{"compound": "Hf3Mn3Ge2Si", "space_group": "P-62m", "method": "r2SCAN", "magnetisation [T]": 0.65, "spin polarisation at Fermi level [%]": 55}